Q: What does WC give for the (010) monoclinic In3PSb2 surface (Cm, #8) (6.7-Å-thick slab)?
A: The calculated energy gap is 0.30 eV.

Task: estimate the PBEsol result for the (100) surface of Li3NbO4 (I4/mmm) (4.1 Å film).
Answer: ionization energy 5.95 eV

Q: What does PBEsol give for Mg substituting for Si (next to 6 Si) in GeSi7 (R-3m) (1 in 28)?
A: The near-Fermi-level density of states (DOS, window half-width ≈ 0.4 eV) is 0.493 states/eV per atom.

Q: What does r2SCAN give for the (110) surface of CrMnRuSb (F-43m) (4.3 Å film)?
A: The net magnetic moment μ is 2.02 Bohr magnetons per atom.

Task: estimate the PBEsol result for a neutral Al-on-Zn antisite defect in orthorhombic Cu3ZnAl2 (Imma, #74) (24-atom host supercell).
Answer: near-Fermi-level density of states (DOS, window half-width ≈ 0.4 eV) 0.211 states/eV per atom

Task: estimate the r2SCAN result for LaY3Zn3Ga (R3m).
Answer: shear sound speed (polycrystalline) 2.378 km/s and elastic Debye temperature θD 274.3 K

Task: estimate the r2SCAN result for Co substituting for Ni in U2Ni2Sn (P4/mbm) (12.5% Co).
Answer: near-Fermi-level density of states (DOS, window half-width ≈ 0.4 eV) 1.270 states/eV per atom, near-EF spin polarization 37.42 %, total spin magnetic moment of the cell 7.404 μ_B and largest atomic spin magnetic moment 1.052 μ_B

Q: What does HSE06 give for an atomically thin sheet of monoclinic CrGaSe3 (P21/m, #11) (layer number N = 1) (remark: doubtful: it includes the strain energy of another functional's geometry)?
A: The formation energy is -0.76 eV per atom.

Q: What does r2SCAN give for tetragonal PtAg3 (I4/mmm, #139)?
A: The a is 4.083 Å, the cell length c is 7.987 Å, the volumetric mass density is 12.93 g/cm³, the mean NN distance is 2.856 Å and the min. internuclear distance is 2.856 Å.

Task: estimate the PET-OMat-S (machine-learned potential) result for a neutral Mo-on-Ti antisite defect in tetragonal TiMoSn (I4/mmm, #139) (pure-element reservoirs, 30-atom supercell).
Answer: E_form 0.91 eV

Task: estimate the HSE06 result for a neutral Sb monovacancy in monoclinic Ge2BiSbSe5 (Cm, #8) (pure-element reservoirs, 36-atom supercell) (remark: doubtful: it includes the strain energy of another functional's geometry).
Answer: E_form 1.60 eV

Q: What does LDA give for B2 PtAl (Pm-3m, #221)?
A: The near-Fermi-level density of states (DOS, window half-width ≈ 0.4 eV) is 0.328 states/eV per atom.

Q: What does HSE06 give for trigonal Pt2Si (P31m, #157)?
A: The near-Fermi-level density of states (DOS, window half-width ≈ 0.4 eV) is 0.161 states/eV per atom.

Task: estimate the optPBE-vdW result for tetragonal HfTiMoCu (P4mm, #99).
Answer: near-Fermi-level density of states (DOS, window half-width ≈ 0.4 eV) 0.919 states/eV per atom

Task: estimate the r2SCAN+rVV10 result for trigonal Bi2STeCl2 (P3m1, #156).
Answer: calculated maximum bandgap in the neighbourhood of the Fermi energy 1.247 eV and calculated electronic gap between occupied and empty levels 1.247 eV

Q: What does mBEEF give for trigonal In3N2As (P3m1, #156)?
A: The calculated electronic gap between occupied and empty levels is 0.000 eV.

Task: estimate the HSE06 result for the (110) orthorhombic Sr2Au2Bi surface (Cmmm, #65) (9.0-Å-thick slab).
Answer: near-Fermi-level density of states (DOS, window half-width ≈ 0.2 eV) 0.280 states/eV per atom

Q: What does mBEEF give for the (100) tetragonal Na2CdGeO4 surface (I-4, #82) (12.8-Å-thick slab)?
A: The conduction band minimum below the vacuum level is 4.24 eV.

Task: estimate the PBEsol result for a S substitutional on O (6-fold site) in orthorhombic Ca2Ga2O5 (Ima2, #46) (1 of 20 replaced).
Answer: energy of substitution 3.83 eV

Task: estimate the rVV10 result for Na substituting for Sr in SrBi2O4 (C2/m) (1 in 4).
Answer: total spin magnetic moment of the cell 1 μ_B and largest atomic spin magnetic moment 0.340 μ_B

Task: estimate the r2SCAN result for rhombohedral Sc7NiBr12 (R-3, #148).
Answer: largest atomic spin magnetic moment 0.564 μ_B

Q: What does PET-OMAD-S (machine-learned potential) give for neutral H at an interstitial site in tetragonal ZrPd5Ag2 (I4/mmm, #139) (pure-element reservoirs, 32-atom supercell)?
A: The E_form is -0.35 eV.

Q: What does r2SCAN0 give for a neutral Sb monovacancy (8-fold site) in tetragonal KMg4Sb3 (P4/mmm, #123) (32-atom host supercell) (remark: doubtful)?
A: The calculated maximum bandgap in the neighbourhood of the Fermi energy is 0.783 eV, the calculated electronic gap between occupied and empty levels is 0.783 eV and the total spin magnetic moment of the cell is 1 μ_B.

Task: estimate the PET-MAD-S 1.6 (machine-learned potential) result for a Cd substitutional on Au (5-fold site) in orthorhombic Sr2Au3Ga4Bi (C222, #21) (1 of 9 replaced).
Answer: energy of substitution 0.96 eV